First-principles data

1. AlHCl2 on the Al-terminated (100) surface of NiAl: rev-vdW-DF2 (remark: this method missed its lab check) surface binding energy of the adsorbate, Eb (negative if bound) -2.59 eV, reaction energy of formation from solid aluminum, gaseous HCl and gaseous H2 -4.25 eV
2. monoclinic HfO2 [P21/c], C on O's site next to Si on Hf's site, on the O site with 4 Hf neighbours at a mean 2.20 Å, net spin 1 μB at charge +1 and 0 μB at charge 0: DFT-HSE06 (remark: it has rearranged away from the named sites; one charge is never the lowest (negative U); such values missed their lab check) full width at half maximum of the emission band at 0 K for electron capture at charge +1 0.52 eV
3. SiMe3Cl adsorbed on bare Ge(111), with adatoms and rest atoms (2×2), non-dissociative adsorption, θ = 0.60 nm⁻²: RPBE-D3//r2SCAN+rVV10 (remark: the same calculation in r2SCAN+rVV10 missed its lab check) adsorption energy, negative when adsorption is favourable -0.41 eV
4. amorphous Ga2O3, Ga atom (bonded to 4 O; to 5 O without the defect; 2.89 Å from the defect) at an O vacancy holding two H (charge 0; as two H on metals; the missing O was bonded to 3 Ga; nearest metals Ga at 1.7 Å, Ga at 2.1 Å, Ga at 2.9 Å, Ga at 3.2 Å and Ga at 3.5 Å): LAK on r2SCAN geometries (remark: such values missed their lab check; a learned potential made the glass; the sign means little, as η is near 1) gallium-71 quadrupolar coupling C_Q 28.4 MHz
5. S-for-Ir substitution at the coincidence-site-lattice interface of IrAl(110) with O-terminated α-quartz SiO2(0001), 1 solute per 1.27 nm², 10:6 surface unit cell match, twist angle 0°, SiO2 strain 1.4% and -0.6%: RPBE (remark: the same calculation in r2SCAN missed its lab check; an idealized interface, with no sites tried inside the SiO2; the partner has distorted; the fracture surfaces are metastable; the conductor would break within itself first; the bare oxygen-rich face may have a lower form) Rice-Wang change in cleavage work per impurity atom (negative when embrittling), impurity left on the IrAl side of the cleaved interface -1.80 eV
6. mono-Cl-terminated Si(100)-(2×1) (one Cl bonded to each dimer atom), etch step F(g) → F (on the site's own Si), with the surface's Si-Si (the named bond) parted (the first reaction of F• near the Si-Si back bond of (*Si)2SiCl2; once the site has reacted with 1 Cl2), surface area of 1.18 nm² per cell: HSE06-D3(BJ)//r2SCAN+rVV10 with a ωB97M-V cluster correction (remark: not checked against measurements; includes the strain of a crowded layer; its electronic state is in doubt) ΔE_rxn (separated reactants → product) -4.48 eV
7. oxidation of SiH(SiH3)(OH)-SiH3 (a cluster analogue of silicon) at its Si-Si linkage by H2O2 plus NH3 in aqueous media, 3 extra explicit H2O, preassociated etchant at 1 mol/L, multistep oxidation: ωB97M-V/SMD//B3LYP-D4 (remark: this method missed its lab check) ΔE_elec of the reactant complex vs. separated reactants -40.9 kJ mol⁻¹, ΔE_elec of TS1 (Si–O formation, H transfer) vs. separated reactants -14.8 kJ mol⁻¹, electronic energy of INT (adduct) relative to infinitely separated reactants -36.7 kJ mol⁻¹, relative electronic energy of TS2 (Si-O forming, Si-Si breaking, O-O breaking, H transfer) vs. separated reactants -20.2 kJ mol⁻¹, product complex (PC) electronic energy relative to infinitely separated reactants -574.9 kJ mol⁻¹
8. AlN [P63mc], cleavage through a sheet of interstitial Fe in the (10-10) plane, wurtzite structure, 1.62 Fe per nm² or 1 per 4 primitive cells of the plane, neutral cell, cut between atomic planes 1.79 Å apart, with Al and N outermost on both sides: DFT-r2SCAN rigid-body separation energy E_sep at a crack opening of 0.25 Å 0.482 J m⁻², rigid-body separation energy E_sep at a crack opening of 0.45 Å 1.185 J m⁻², rigid-body separation energy E_sep at a crack opening of 0.65 Å 1.913 J m⁻², rigid-body separation energy E_sep at a crack opening of 0.9 Å 2.721 J m⁻², rigid-body separation energy E_sep at a crack opening of 1.4 Å 3.862 J m⁻², rigid-body separation energy E_sep at a crack opening of 2.2 Å 4.765 J m⁻²
9. amorphous In-Zn oxide (In:Zn = 1:2), O atom (neighbours Zn at 1.98 Å (which has 4 O), In at 2.18 Å (5 O), In at 2.23 Å (6 O), Zn at 2.24 Å (3 O); 3.2 Å from the defect) at an O vacancy (charge 0; the missing O was bonded to 3 Zn; nearest metals Zn at 1.5 Å, Zn at 1.7 Å, Zn at 1.7 Å, Zn at 2.9 Å and Zn at 3.2 Å): r2SCAN with half a core hole (remark: such values missed their lab check; a learned potential made the glass) E_onset(with defect) − E_onset(without defect) for the same atom's O K-edge absorption -0.34 eV, O K-edge XAS centroid shift vs. the same atom in the defect-free structure -0.20 eV
10. amorphous Cu2Al3, melt-quenched: DFT-PBEsol (remark: a learned potential made the glass) shortest d(Cu–Cu) 2.41 angstrom, minimum Cu–Al pair distance r_min 2.35 angstrom, shortest d(Al–Al) 2.58 angstrom
11. polar o-HfO2 with 12.5% of the cations replaced by Ce, lattice-matched to the polar phase's (001) plane under -2% biaxial strain, own minimum-energy orientation, cation disorder from a single Hf28Ce4O64 SQS: DFT-PBEsol (remark: not checked against measurements) shortest edge length of the pseudo-cubic unit cell 4.970 angstrom, intermediate pseudocubic lattice constant 5.160 angstrom, longest pseudocubic lattice constant 5.290 angstrom
12. AbC BaC-stacked SnSSe on HfSe2, with SnSSe ordered Se-Sn-S from the bottom, site letters run upward, cations lowercase and anions uppercase, layers constrained to equal in-plane lattice constants: HSE06-D3(BJ) on r2SCAN+rVV10 geometries (remark: not checked against measurements; sensitive to the layer spacing, which this method didn't relax) total energy relative to the AbC AcB stacking 19.37 meV per unit cell
13. HfZrO4 [Pc, No. 7], Al-on-Zr substitution paired with a W-on-Hf substitution, polar orthorhombic phase, Hf and Zr in alternate (001) planes, charge +2, spin 1/2, about C1 symmetry, nucleus: Al with 6 O at 1.92 to 1.99 Å, part of the defect, 1.93 Å from the atom with the most spin: r2SCAN on HSE06 geometries (remark: the isotropic part lacks core polarization) isotropic ²⁷Al HFCC -25.6 MHz, ²⁷Al anisotropic hyperfine constant b (A∥ = a + 2b) 0.78 MHz
14. Si-site vacancy close to the SiO2/Si0.5Ge0.5(001) interface with relaxed Si0.5Ge0.5, in the Si0.5Ge0.5, 4.9 Å away from interface 2, site bonded to 2 germanium and 2 silicon atoms: HISS (remark: one site in one model; shallow levels aren't counted; the defect moves or rebonds away from this site; its rebonding leaves an atom further out short of a bond) charge state with minimum formation energy at the Si0.5Ge0.5 VBM 0.00 e, q (EF at Si0.5Ge0.5 CBM) -2 e
15. GaN, Be-on-Ga substitution paired with a Mn-on-Ga substitution, lowest-energy configuration for each charge state: DFT-HSE06 (remark: its two charges lie on unlike sites or axes; it may have changed its form; not checked against measurements) defect level E(0/-1) − Ev, (001) biaxial strain of -2% 1.513 eV
16. bare θ-TaN(0001), ending in Ta, surface Ta atom (bonded to H and 3 N, and to N and C of the adsorbate; level with the adsorbate-free surface's top heavy atom; one of 2 alike) beside reacted SiMe2(NMe2)2 (split into C4H12NSi (on Ta) and C2H6N (on Ta)), surface coverage 1.12 nm⁻²: r2SCAN on r2SCAN+rVV10 geometries (remark: the surface is metastable, as it has a lower form; other products may be lower) ground-state QTAIM charge of Ta 0.97 e, final-state partial charge on Ta from Bader analysis, including the charge of the core hole 0.38 e
17. aqueous scission of the silicon–nitrogen bond in Si(OH)3-N(CH3)SiH3 (a molecular model for SiCN) by HF in the presence of H3O⁺, 3 more waters included explicitly, 1 mol dm⁻³ etchant with its components already associated, proceeds associatively: ωB97M-V/C-PCM//B3LYP-D4 (remark: this method missed its lab check) complexation free energy at 25 °C (reactant complex minus separated reactants) -4.3 kJ mol⁻¹, ΔG at 25 °C from the separated reactants to the first transition state (Si–F bond formation with hydrogen transfer) 4.8 kJ mol⁻¹, Gibbs free energy of the intermediate (adduct) relative to the separated reactants at 25 °C -28.3 kJ mol⁻¹, free energy of the second transition state (Si–N bond breaking) relative to the isolated reactants at 25 °C 3.5 kJ mol⁻¹, Gibbs free energy change from the separated reactants to the product complex at 25 °C -95.2 kJ mol⁻¹
18. amorphous In-Ga-Zn-O (In:Ga:Zn = 3:1:1), O atom (neighbours Ga at 1.87 Å (which has 5 O), Zn at 1.91 Å (4 O), In at 2.07 Å (6 O); 2.4 Å from the defect) at an O vacancy holding one H (charge +1; as H on metal; the missing O was bonded to 1 In and 2 Ga; nearest metals Ga at 1.9 Å, Ga at 2.2 Å, In at 2.8 Å, In at 3.4 Å and In at 3.5 Å): DFT-r2SCAN (remark: such values missed their lab check; a learned potential made the glass; the sign means little, as η is near 1) ¹⁷O NMR quadrupolar coupling parameter C_Q 3.78 MHz, quadrupole asymmetry parameter η 0.84
19. (-111) surface of monoclinic ZrO2, hydroxylated with 4.5 bridging OH per nm², reaction O-H* + Zr(OMe)4 → O-Zr(OMe)3* + MeOH (first ligand exchange), in-plane supercell area of 1.33 nm²: RPBE//r2SCAN+rVV10 (remark: not checked against measurements) E_rxn (non-interacting reactants to non-interacting products) -1.09 eV, relative energy of the adsorbed product state before desorption (separated reactants = 0) -1.01 eV, volatile by-product desorption energy -0.08 eV
20. the reaction SiH* → H* + Si* on Si-terminated Mo3Si(110) precovered with 14.8 Si per nm², 1.35 nm² cell: harmonic transition-state theory on optB88-vdW//rev-vdW-DF2 (remark: the same calculation in rev-vdW-DF2 missed its lab check on clean surfaces' barriers; an adsorbed state may be short-lived; the layer has a lower arrangement that the search missed) log10 of the forward rate constant in s⁻¹ at 200 °C 6.7, log10 of the forward rate constant in s⁻¹ at 300 °C 7.8, log10 of the forward rate constant in s⁻¹ at 400 °C 8.6
21. C-type Y2O3, Zr-on-Y substitution, Y site surrounded by 6 O atoms averaging 2.28 Å away, m_tot(q = +1) = 0 μB, m_tot(q = 0) = 1 μB, q = +1 not in its ground-state configuration: DD-r2SCAN (remark: the host also self-traps holes; such values missed their lab check) spectral width of the emission at T = 0 K (h⁺ capture, initial q = 0) 0.59 eV
22. diffusive transport of molybdenum in the bulk of rhodium: DFT-PBEsol (remark: the same calculation in r2SCAN missed its lab check) vacancy-mediated migration barrier of substitutional Mo on Rh sites, as an Mo–vacancy pair 2.26 eV
23. N vacancy with added H near the Al2O3/Al0.25Ga0.75N(0001) interface, Ga-face Al0.25Ga0.75N(0001)/Al2O3, interface no. 1, 1.5 Å on the Al0.25Ga0.75N side: DFT-r2SCAN (remark: one site in one model; the defect moves or rebonds away from this site; includes a wider rearrangement of the stack; an unsure charge correction; the passivant doesn't stay bonded at the defect; its depth differs with its charge; not checked against measurements) E_pass (vs. H2 molecules, EF at Al0.25Ga0.75N midgap, exothermic if negative) 1.08 eV
24. hydroxylated bixbyite In2O3(111), with 3.4 bridging OH per nm², reaction O-SnMe(NMe2)2* + H2O → O-SnMe(NMe2)(OH)* + HNMe2 (co-reactant's ligand exchange; following O-H* + SnMe(NMe2)3 → O-SnMe(NMe2)2* + HNMe2; the grafted Sn is bonded to one O of the surface), 1.78 nm² cell: r2SCAN+rVV10 (remark: not checked against measurements) adsorption energy before reaction (negative if bound) -0.93 eV, reaction energy with both reactants and products at infinite separation -0.37 eV, energy change from separated reactants to products still adsorbed on the surface -0.86 eV, energy of desorption of the gaseous product 0.49 eV